Computed values

Compound; Case; Functional; Remark; Initial-state contribution to the Ga 1s binding energy shift from the average over Ga atoms in the defect-free film [eV]; Initial-state Ga 1s core-level binding energy shift relative to the same atom in the defect-free structure [eV]
amorphous multicomponent oxide with In, Ga and Zn cations in a mole ratio of 2:1:1; "Ga atom (bonded to 4 O; 3.42 Å from the defect) at an O vacancy (charge +2; the missing O was bonded to 2 Ga and 1 Zn; nearest metals Ga at 1.8 Å, Zn at 1.9 Å, Ga at 2.7 Å, Ga at 2.7 Å and Ga at 3.4 Å)"; DFT (r2SCAN); "not checked against measurements; a learned potential made the glass; without the cell's charged background, about 0.2 eV higher per unit of positive charge; with the core hole its sign may differ"; 0.30; 0.32
amorphous InGaZnO4 (cooled at 270 K/ps); "Ga atom (bonded to 4 O; 3.40 Å from the defect) at an O vacancy with one H 4.6 Å away (charge +1; as H on metal; the missing O was bonded to 1 In and 3 Zn; the metals nearest to the vacant site are Zn at 1.9 Å, Zn at 2.3 Å, In at 2.6 Å, Zn at 2.9 Å and Ga at 3.2 Å)"; DFT (r2SCAN); "not checked against measurements; a learned potential made the glass; includes a lasting rearrangement of the glass; without the cell's charged background, about 0.2 eV higher per unit of positive charge; with the core hole its sign may differ"; -0.52; -0.43
Ga₂O₃ in the amorphous state; "Ga atom (bonded to 4 O; 3.86 Å from the defect) at an O vacancy (charge 0; the missing O was bonded to 3 Ga; nearest metals Ga at 1.4 Å, Ga at 1.5 Å, Ga at 2.3 Å, Ga at 3.3 Å and Ga at 3.3 Å)"; DFT (r2SCAN); "not checked against measurements; a learned potential made the glass; with the core hole its sign may differ"; 0.36; 0.22
amorphous In-Ga-Zn oxide (In:Ga:Zn = 3:1:1); "Ga atom (bonded to 4 O; 3.82 Å from the defect) at an O vacancy (charge 0; the missing O was bonded to 3 In; nearest metals In at 1.7 Å, In at 1.9 Å, In at 2.0 Å, In at 3.6 Å and Zn at 3.7 Å)"; DFT (r2SCAN); "not checked against measurements; a learned potential made the glass; with the core hole its sign may differ"; 0.09; 0.14
indium gallium oxide (amorphous, 1 In per 2 Ga); "Ga atom (bonded to 4 O; 3.68 Å from the defect) at an O vacancy (charge +2; the missing O was bonded to 1 In and 2 Ga; nearest metals Ga at 1.7 Å, Ga at 2.0 Å, In at 2.5 Å, Ga at 3.0 Å and Ga at 3.0 Å)"; DFT (r2SCAN); "not checked against measurements; a learned potential made the glass; without the cell's charged background, about 0.2 eV higher per unit of positive charge; with the core hole its sign may differ"; 0.21; 0.04
amorphous multicomponent oxide with In, Ga and Zn cations in a mole ratio of 1:4:1; "Ga atom (bonded to 4 O; 3.63 Å from the defect) at interstitial H (charge -1; as H on metal; nearest metals Ga at 1.8 Å, In at 1.9 Å, Ga at 2.2 Å, Ga at 3.2 Å and Ga at 3.3 Å)"; DFT (r2SCAN); "not checked against measurements; a learned potential made the glass; usually not the lowest form at this charge; includes a lasting rearrangement of the glass; without the cell's charged background, about 0.2 eV higher per unit of positive charge; with the core hole its sign may differ"; 0.01; -0.11
indium gallium oxide (amorphous, 1 In per 5 Ga); "Ga atom (bonded to 5 O; 3.70 Å from the defect) at an O vacancy (charge 0; the missing O was bonded to 1 In and 2 Ga; nearest metals Ga at 1.6 Å, Ga at 2.1 Å, In at 2.2 Å, Ga at 3.0 Å and Ga at 3.3 Å)"; DFT (r2SCAN); "not checked against measurements; a learned potential made the glass; with the core hole its sign may differ"; 0.42; 0.18
gallium zinc oxide (amorphous, 1 Ga per 2 Zn); "Ga atom (bonded to 4 O; 3.60 Å from the defect) (the higher in shift of 2 such) at an O vacancy holding one H (charge +1; as H on metal; the missing O was bonded to 1 Ga and 3 Zn; nearest metals Ga at 1.8 Å, Zn at 2.3 Å, Zn at 2.4 Å, Zn at 2.5 Å and Zn at 3.6 Å)"; DFT (r2SCAN); "not checked against measurements; a learned potential made the glass; without the cell's charged background, about 0.2 eV higher per unit of positive charge; with the core hole its sign may differ"; 0.36; -0.15
gallium zinc oxide (amorphous, 5 Ga per 1 Zn); "Ga atom (neighbours O at 1.87, 1.95, 2.00 and 2.02 Å; H at 1.69 Å; nearest metal Ga at 2.99 Å; 1.69 Å from the defect) at an O vacancy holding two H (charge 0; as two H on metals; the missing O was bonded to 2 Ga and 1 Zn; nearest metals Ga at 1.7 Å, Ga at 1.9 Å, Zn at 2.0 Å, Ga at 3.0 Å and Ga at 3.2 Å)"; DFT (r2SCAN); "not checked against measurements; a learned potential made the glass; with the core hole its sign may differ"; -0.14; -0.13
amorphous multicomponent oxide with In, Ga and Zn cations in a mole ratio of 2:3:1; "Ga atom (bonded to 5 O; 2.64 Å from the defect) at interstitial H (charge -1; as a hydroxyl; nearest metals In at 2.3 Å, Ga at 2.5 Å, Ga at 2.6 Å, Ga at 2.7 Å and Zn at 3.0 Å)"; DFT (r2SCAN); "not checked against measurements; a learned potential made the glass; metals trap two of the electrons, and in HSE06 such forms are almost never as stable as charge +1; includes a lasting rearrangement of the glass; without the cell's charged background, about 0.2 eV higher per unit of positive charge; with the core hole its sign may differ"; -0.59; 0.03
gallium zinc oxide (amorphous, 2 Ga per 1 Zn); "Ga atom (bonded to 4 O; 2.92 Å from the defect) at interstitial H (charge -1; as a hydroxyl; nearest metals Zn at 2.2 Å, Zn at 2.5 Å, Ga at 2.5 Å, Ga at 2.7 Å and Ga at 2.7 Å)"; DFT (r2SCAN); "not checked against measurements; a learned potential made the glass; the structure isn't a minimum in HSE06; metals trap two of the electrons; includes a lasting rearrangement of the glass; without the cell's charged background, about 0.2 eV higher per unit of positive charge; with the core hole its sign may differ"; -0.51; -0.20
amorphous In-Ga-Zn oxide (In:Ga:Zn = 5:1:3); "Ga atom (bonded to 5 O; to 4 O without the defect; 3.36 Å from the defect) at an O vacancy with one H 2.5 Å away (charge -1; as H on metal; the missing O was bonded to 2 In, 1 Ga and 1 Zn; the metals nearest to the vacant site are In at 1.8 Å, In at 1.9 Å, In at 2.7 Å, In at 3.3 Å and Ga at 3.6 Å)"; DFT (r2SCAN); "not checked against measurements; a learned potential made the glass; it may ionize in a larger cell; metals trap two of the electrons, and in HSE06 such forms are almost never as stable as charge +1; without the cell's charged background, about 0.2 eV higher per unit of positive charge; with the core hole its sign may differ"; -0.31; -0.40
amorphous multicomponent oxide with In, Ga and Zn cations in a mole ratio of 1:3:6; "Ga atom (bonded to 4 O; 3.26 Å from the defect) at an O vacancy (charge +2; the missing O was bonded to 2 Ga and 1 Zn; nearest metals Ga at 1.6 Å, Ga at 2.0 Å, Zn at 2.4 Å, Ga at 3.3 Å and Zn at 3.3 Å)"; DFT (r2SCAN); "not checked against measurements; a learned potential made the glass; includes a lasting rearrangement of the glass; without the cell's charged background, about 0.2 eV higher per unit of positive charge; with the core hole its sign may differ"; 0.74; 0.20
amorphous multicomponent oxide with In, Ga and Zn cations in a mole ratio of 1:3:2; "Ga atom (bonded to 4 O; 2.43 Å from the defect) at interstitial H (charge -1; as H on metal; nearest metals In at 1.8 Å, In at 2.3 Å, Ga at 2.4 Å, Ga at 2.7 Å and Ga at 3.1 Å)"; DFT (r2SCAN); "not checked against measurements; a learned potential made the glass; usually not the lowest form at this charge; includes a lasting rearrangement of the glass; without the cell's charged background, about 0.2 eV higher per unit of positive charge; with the core hole its sign may differ"; 0.03; -0.08
amorphous Ga-Zn oxide (Ga:Zn = 1:1); "Ga atom (bonded to 4 O; 3.99 Å from the defect) at an O vacancy holding one H (charge +1; as H on metal; the missing O was bonded to 3 Ga; nearest metals Ga at 1.9 Å, Ga at 2.4 Å, Ga at 2.8 Å, Zn at 2.9 Å and Zn at 3.4 Å)"; DFT (r2SCAN); "not checked against measurements; a learned potential made the glass; without the cell's charged background, about 0.2 eV higher per unit of positive charge; with the core hole its sign may differ"; -0.23; -0.12
indium gallium oxide (amorphous, 2 In per 1 Ga); "Ga atom (bonded to 6 O; 3.39 Å from the defect) at interstitial H (charge -1; as H on metal; nearest metals In at 1.9 Å, In at 1.9 Å, Ga at 2.3 Å, In at 3.2 Å and Ga at 3.3 Å)"; DFT (r2SCAN); "not checked against measurements; a learned potential made the glass; usually not the lowest form at this charge; without the cell's charged background, about 0.2 eV higher per unit of positive charge; with the core hole its sign may differ"; -0.53; 0.17
amorphous multicomponent oxide with In, Ga and Zn cations in a mole ratio of 3:2:1; "Ga atom (bonded to 4 O; 3.14 Å from the defect) at an O vacancy holding two H (charge 0; as two H on metals; the missing O was bonded to 2 In and 1 Ga; nearest metals Ga at 2.0 Å, In at 2.0 Å, In at 2.2 Å, Ga at 3.2 Å and Ga at 3.4 Å)"; DFT (r2SCAN); "not checked against measurements; a learned potential made the glass; with the core hole its sign may differ"; 0.07; 0.05
indium gallium oxide (amorphous, 1 In per 1 Ga); "Ga atom (bonded to 5 O; to 4 O without the defect; 3.98 Å from the defect) at an O vacancy (charge +2; the missing O was bonded to 1 In and 2 Ga; nearest metals Ga at 1.7 Å, Ga at 1.8 Å, In at 2.1 Å, Ga at 2.9 Å and Ga at 3.2 Å)"; DFT (r2SCAN); "not checked against measurements; a learned potential made the glass; includes a lasting rearrangement of the glass; without the cell's charged background, about 0.2 eV higher per unit of positive charge; with the core hole its sign may differ"; 0.36; 0.20
amorphous In-Ga-Zn oxide (In:Ga:Zn = 1:2:1); "Ga atom (bonded to 4 O; 3.48 Å from the defect) at interstitial H (charge -1; as H on metal; nearest metals Ga at 1.6 Å, In at 2.1 Å, Zn at 2.9 Å, Zn at 3.4 Å and Zn at 3.4 Å)"; DFT (r2SCAN); "not checked against measurements; a learned potential made the glass; usually not the lowest form at this charge; includes a lasting rearrangement of the glass; without the cell's charged background, about 0.2 eV higher per unit of positive charge; with the core hole its sign may differ"; -0.17; 0.13
amorphous multicomponent oxide with In, Ga and Zn cations in a mole ratio of 4:1:1; "Ga atom (bonded to 5 O; 3.86 Å from the defect) at interstitial H (charge -1; as a hydroxyl; nearest metals In at 2.6 Å, In at 2.6 Å, In at 2.7 Å, Ga at 3.1 Å and In at 3.1 Å)"; DFT (r2SCAN); "not checked against measurements; a learned potential made the glass; metals trap two of the electrons, and in HSE06 such forms are almost never as stable as charge +1; includes a lasting rearrangement of the glass; without the cell's charged background, about 0.2 eV higher per unit of positive charge; with the core hole its sign may differ"; -0.06; -0.05
amorphous multicomponent oxide with In, Ga and Zn cations in a mole ratio of 2:1:2; "Ga atom (bonded to 5 O; 3.45 Å from the defect) at interstitial H (charge +1; as a hydroxyl; nearest metals Zn at 2.5 Å, Zn at 2.5 Å, Ga at 2.5 Å, In at 2.7 Å and In at 3.2 Å)"; DFT (r2SCAN); "not checked against measurements; a learned potential made the glass; without the cell's charged background, about 0.2 eV higher per unit of positive charge; with the core hole its sign may differ"; 0.12; 0.05
gallium zinc oxide (amorphous, 1 Ga per 5 Zn); "Ga atom (bonded to 4 O; 3.87 Å from the defect) at an O vacancy holding one H (charge +1; as H on metal; the missing O was bonded to 1 Ga and 2 Zn; nearest metals Zn at 1.7 Å, Zn at 1.9 Å, Ga at 2.4 Å, Zn at 2.8 Å and Zn at 2.8 Å)"; DFT (r2SCAN); "not checked against measurements; a learned potential made the glass; without the cell's charged background, about 0.2 eV higher per unit of positive charge; with the core hole its sign may differ"; 0.00; -0.03
indium gallium oxide (amorphous, 3 In per 1 Ga); "Ga atom (with a share of the trapped electrons; neighbours O at 1.86, 1.92 and 2.02 Å; nearest metal In at 2.68 Å; 2.37 Å from the defect) at interstitial H (charge -1; as a hydroxyl; nearest metals Ga at 2.3 Å, Ga at 2.4 Å, In at 2.8 Å, In at 3.0 Å and In at 3.1 Å)"; DFT (r2SCAN); "not checked against measurements; a learned potential made the glass; it may ionize in a larger cell; metals trap two of the electrons, and in HSE06 such forms are almost never as stable as charge +1; without the cell's charged background, about 0.2 eV higher per unit of positive charge; with the core hole its sign may differ"; 0.18; 0.07